According to r2SCAN meta-GGA, YBiP2O8 (I-4m2, no. 119) (remark: signs depend on the cell's orientation) has a NLO coefficient d31 of -0.24 pm/V. According to r2SCAN meta-GGA, BeHgTe2 (P-4m2, no. 115) (remark: signs depend on the cell's orientation) has a NLO coefficient d31 of -79.5 pm/V. According to r2SCAN meta-GGA, Bi(TeO3)F (Pca21) (remark: signs depend on the cell's orientation) has a NLO coefficient d33 of 5.85 pm/V, a NLO coefficient d31 of 2.31 pm/V and a NLO coefficient d32 of 0.89 pm/V. According to r2SCAN meta-GGA, Al3CuSe5 (P1, no. 1) (remark: signs depend on the cell's orientation) has a NLO coefficient d23 of 3.59 pm/V, a NLO coefficient d31 of 2.76 pm/V, a NLO coefficient d11 of -2.51 pm/V and a NLO coefficient d33 of 0.19 pm/V. At the r2SCAN meta-GGA level, Hf3CeO8 (P1, no. 1) (remark: signs depend on the cell's orientation) shows a NLO coefficient d22 of -11.3 pm/V, a NLO coefficient d11 of 8.12 pm/V, a NLO coefficient d23 of 5.44 pm/V, a NLO coefficient d31 of -4.53 pm/V, a NLO coefficient d16 of 4.04 pm/V and a NLO coefficient d13 of -1.39 pm/V. According to r2SCAN meta-GGA, LiGaN4H8 (P21, no. 4) (remark: signs depend on the cell's orientation) has a NLO coefficient d16 of 1.07 pm/V, a NLO coefficient d22 of 0.55 pm/V, a NLO coefficient d14 of 0.15 pm/V and a NLO coefficient d23 of 0.02 pm/V. At the r2SCAN meta-GGA level, kalsilite AlKSiO4 (P31c, no. 159) (remark: signs depend on the cell's orientation) shows a NLO coefficient d11 of 0.40 pm/V, a NLO coefficient d33 of 0.34 pm/V and a NLO coefficient d31 of -0.22 pm/V. At the r2SCAN meta-GGA level, half-Heusler VCoSn (F-43m) (remark: signs depend on the cell's orientation) shows a NLO coefficient d14 of 215 pm/V. According to r2SCAN meta-GGA, batisite (Ti2BaNa2Si4O14) (Ima2, no. 46) (remark: signs depend on the cell's orientation) has a NLO coefficient d33 of -5.83 pm/V, a NLO coefficient d31 of -2.68 pm/V and a NLO coefficient d32 of -2.35 pm/V. According to r2SCAN meta-GGA, InAsO3 (R3m, no. 160) (remark: signs depend on the cell's orientation) has a NLO coefficient d33 of 6.24 pm/V, a NLO coefficient d22 of 0.98 pm/V and a NLO coefficient d31 of -0.51 pm/V. At the r2SCAN meta-GGA level, ordered ZnTe0.5Se0.5 (R3m, no. 160) (remark: signs depend on the cell's orientation) shows a NLO coefficient d33 of 52.2 pm/V, a NLO coefficient d22 of -28.6 pm/V and a NLO coefficient d31 of -18.3 pm/V. At the r2SCAN meta-GGA level, Mg4Se3S (R3m) (remark: signs depend on the cell's orientation) shows a NLO coefficient d33 of -3.14 pm/V, a NLO coefficient d22 of -2.24 pm/V and a NLO coefficient d31 of 1.67 pm/V. At the r2SCAN meta-GGA level, Ga2BaGeS6 (P1, no. 1) (remark: signs depend on the cell's orientation) shows a NLO coefficient d11 of -14.8 pm/V, a NLO coefficient d23 of 11.0 pm/V, a NLO coefficient d22 of -9.87 pm/V, a NLO coefficient d16 of -8.13 pm/V, a NLO coefficient d12 of 7.88 pm/V and a NLO coefficient d33 of -6.41 pm/V. According to r2SCAN meta-GGA, RbGeIO6 (P312, no. 149) (remark: signs depend on the cell's orientation) has a NLO coefficient d22 of -1.14 pm/V. According to r2SCAN meta-GGA, LiGeBO4 (I-4, no. 82) (remark: signs depend on the cell's orientation) has a NLO coefficient d31 of 1.35 pm/V and a NLO coefficient d14 of -1.27 pm/V. According to r2SCAN meta-GGA, SmK2P2S7 (C2, no. 5) (remark: signs depend on the cell's orientation) has a NLO coefficient d16 of -5.33 pm/V, a NLO coefficient d22 of 3.66 pm/V, a NLO coefficient d14 of -1.04 pm/V and a NLO coefficient d23 of 0.91 pm/V.